Computed values

According to r2SCAN, orthorhombic perovskite SrHfO3 in Pnma, #62 has a bulk modulus of 167 GPa.
According to r2SCAN+rVV10, Mg4Te3S in Pmm2, #25 has an energy of formation of -1.15 eV per atom.
At the r2SCAN+rVV10 level, K16LiV8Mn7H48 in Fm-3m, #225 shows a largest atomic moment of 3.68 μB, a magnetisation of 0.56 T, a size of the spin polarisation at Fermi level of 100 % and a lead of parallel spins over the best other order of -33 meV per magnetic atom.
At the r2SCAN level, ScGa3N4 in P3m1, #156 shows an energy of formation of -0.92 eV per atom.